Compound & Space group & System & Functional & Result & observed \\
\hline
ZnIn3Pb3 & P4/nmm & - & r2SCAN & heat of formation 0.02 eV/atom & - \\
GeSi$_2$O$_6$ & P3$_2$ & - & r2SCAN, of the electrons alone, at long wavelengths & n$_{max}$ − n$_{min}$ 0.013; refraction index 1.597 & - \\
Cd$_2$Se$_3$S & P2$_1$ & - & r2SCAN+rVV10 & volumetric mass density 5.81 g/cc; signed distance to the hull of all other phases (positive above) 38 meV per atom; E$_{coh}$ 2.77 eV/atom & - \\
half-Heusler MnIrSn(331) slab & - & - & r2SCAN & surface energy γ 1.41 J/m2 & - \\
LuAlO$_3$ & P6$_3$/mmc & - & r2SCAN & theoretical energy band gap 4.20 eV & - \\
AgHg$_3$Ti$_3$NbO$_{12}$ & R3 & - & r2SCANh & theoretical energy band gap 2.96 eV & - \\
MgAu$_2$O$_4$ & I4$_1$/amd & - & r2SCAN & volumetric mass density 7.91 g/cc; E$_{coh}$ 3.75 eV/atom & - \\
Ga$_3$Al$_4$ & R$\bar{3}$m & spin-orbit: if heavy & phonons alone in r2SCAN, at 300 K & phonon contribution to the electrical resistivity at 300 K 6.98 μΩ cm; electron λ$_{mfp}$ (300 K, r2SCAN, any SOC correction applied) 11.1 nm & - \\
La3YIn4Bi4Sb4 & Pm & - & r2SCAN+rVV10 & heat of formation -0.74 eV/atom & - \\
BaLa$_2$ZnS$_5$ & I4/mcm & - & r2SCAN & shear modulus of elasticity 35 GPa; Young's modulus 88 GPa & - \\
ScTiBe$_2$Ge$_2$ & P$\bar{3}$m1 & spin-orbit: if heavy & r2SCAN & r2SCAN square-wire resistivity ρ (w = 8 nm, T = 300 K, any SOC correction included) 33.8 μΩ cm & - \\
HfOsTe & F$\bar{4}$3m & temperature: 300 & Boltzmann equation in PET-MAD, on a structure that the potential relaxed and DFT didn't & wave-like tunneling fraction of κ$_L$ at 300 K from the Boltzmann transport equation with a machine learning potential 0.66 %; τ$_{4ph}$⁻¹/τ$_{tot}$⁻¹ for heat-carrying phonons at T = 300 K (machine-learned potential, Boltzmann equation) 4.3 %; MLIP-BTE mean free path Λ$_{50}$ at 50% thermal conductivity accumulation at 300 K 28.7 nm; 300 K lattice thermal conductivity (LTC) along a from the Peierls–Boltzmann equation using a machine-learned potential 11.54 W m-1 K-1; MLIP-BTE κ$_l$ ∥ b at 300 K 11.54 W m-1 K-1; MLIP-based BTE lattice thermal conductivity along c at 300 K 11.54 W m-1 K-1 & - \\
ScTeBr & Pmmn & carriers: electrons & PBEsol, with the gap widened to HSE06's & optical dielectric constant ε$_∞$ with the gap opened to match HSE06 7.0; static dielectric constant with the band gap corrected to the HSE06 value 17.6 & - \\
ZnSi$_3$ON$_4$ & C2/m & temperature: 300, grain: 20 & r2SCAN & c-axis lattice thermal conductivity at 300 K from the Boltzmann transport equation with r2SCAN 28.82 W m-1 K-1 & - \\
NaC$_4$ & Immm & - & r2SCAN+rVV10, quasi-harmonic to first order & r2SCAN-calculated average linear thermal expansivity at T = 300 K 31.9 ×10⁻⁶ K⁻¹; average Grüneisen parameter at 300 K (r2SCAN) 1.10; thermal pressure coefficient αK_T at 300 K calculated with r²SCAN 1.43 MPa/K & - \\
Zn$_2$PdO$_3$ & P$\bar{4}$m2 & - & r2SCAN & mean linear thermal expansion coefficient at 300 K within the full quasi-harmonic approximation (r2SCAN) 4.1 ×10⁻⁶ K⁻¹; percentage of the positive CTE contribution offset by negative-Grüneisen modes at 300 K (r2SCAN) 28 % & - \\
Ruddlesden-Popper Ba$_2$ZrO$_4$ & I4/mmm & - & r2SCAN+rVV10 & magnetization M 0.00 μ_B/atom & - \\
CuMoO4 & P-1 & - & r2SCAN+U & largest site-resolved magnetic moment 0.72 μ_B; magnetization 0.00 T; E(lowest non-FM order) − E(FM) -2 meV per magnetic atom & - \\
SnB$_4$S$_7$ & Pmn2$_1$ & - & Boltzmann equation in the hybrid HSE06 & relative weight of the Wigner coherence term in κ$_{lat}$ at 300 K (BTE with the HSE06 hybrid functional) 5.61 %; HSE06 Boltzmann-transport lattice thermal conductivity anisotropy (highest/lowest direction) at 300 K 1.70; lattice thermal conductivity along the least conductive direction at 300 K (BTE, HSE06) 3.30 W m-1 K-1; average phonon linewidth as a percentage of frequency at 300 K from a BTE calculation at the HSE06 level 1.13 %; directionally averaged HSE06 κ$_L$ at 300 K 4.8 W m-1 K-1 & - \\
Tb2Ni6InAl9 & P6/mmm & - & r2SCAN & room-temperature resistivity 13.9 μΩ cm & - \\
LaYNb$_2$O$_2$N$_4$(010) slab & Pmc2$_1$ & - & r2SCAN & surface energy γ 1.18 J/m2 & - \\
Si$_3$N$_4$ & P6$_3$/m & - & r2SCAN & B$_0$ 183 GPa & Si3N4 (phase not stated): bulk modulus 235 GPa (ceramic) \\
VO$_2$F & Cc & - & r2SCAN & largest squared coupling factor of the thickness-shear mode 92.9 % & - \\
KTaWSi4N8 & Pmm2 & temperature: 300 & r2SCAN & c-axis lattice thermal conductivity at 300 K from the Boltzmann transport equation with r2SCAN 71.97 W m-1 K-1 & - \\